orthorhombic BaGeN2 (Cmce) by DFT (r2SCAN) -> net magnetic moment μ 0.00 μB/atom
orthorhombic titanium indium antimonide Ti6InSb (Amm2) by DFT (r2SCAN) -> net magnetic moment μ 0.00 μB/atom
hexagonal Lu-Th compound Lu3Th (P6_3/mmc) by DFT (r2SCAN) -> net magnetic moment μ 0.23 μB/atom
tetragonal Al2SiTe (I-42d) by DFT (r2SCAN) -> net magnetic moment μ 0.00 μB/atom